First-principles data

Q: What does r²SCAN molecular dynamics give for one impact of a neutral 25 eV Ar atom on rearranged form of bare β-Si3N4(0001) (incident along the normal, aimed at a point 0.1 Å from the highest Si atom, on a line that passes 0.10 Å from Si 0.6 Å below the top and 1.66 Å from N at the top, slab at 0 K, depths below the host's highest atom, negative above it) (remark: one trajectory, not a mean)?
A: The nearest-neighbor distance dNN of the projectile at 56.2 fs is 2.90 Å, the nearest-neighbor distance dNN of the projectile at 75.4 fs is 3.28 Å, the nearest-neighbor distance dNN of the projectile at 95 fs is 3.42 Å and the nearest-neighbor distance dNN of the projectile at 114.5 fs is 3.78 Å.